First-principles data

According to r2SCAN, Ge diffusion along the coincident-site Cu(111)/TaN(0001) heterointerface (N-terminated, WC-type TaN) (periodic interface cell with 4:3 surface cells, 30° between the lattices, TaN strain -0.6% × -0.6%) (remark: this method missed its lab check; an idealized interface) has a segregation energy from the Cu lattice interior, most stable bulk site as reference (negative = stable segregation) of -0.02 eV.
According to r2SCAN, grain boundary diffusion of C along the Σ3(111)[1-10] symmetric tilt boundary of fcc Cu (remark: this method missed its lab check) has a segregation energy from the Cu lattice interior, most stable bulk site as reference (negative = stable segregation) of -0.04 eV.
At the PBEsol level, chromium diffusion along the CSL heterointerface of Cu(111) and β-phase Si3N4(0001) (periodic interface cell with 9:1 surface cells, 0° between the lattices, Si3N4 strain -0.3% × -0.3%) (remark: the same calculation in r2SCAN missed its lab check; an idealized interface) shows a segregation energy from the Cu lattice interior, most stable bulk site as reference (negative = stable segregation) of -0.57 eV.